Computed values

* tetragonal Co2USi2 [I4/mmm, No. 139]: r2SCAN meta-GGA mean Bader charge (U) 1.60 e, mean Bader charge (Co) -0.56 e, mean Bader charge (Si) -0.24 e
* triclinic C8H10N2O7S [P-1, No. 2]: r2SCAN+rVV10 mean Bader charge (C) 0.51 e, mean Bader charge (H) 0.44 e, mean Bader charge (O) -1.30 e, mean Bader charge (N) -1.34 e, mean Bader charge (S) 3.38 e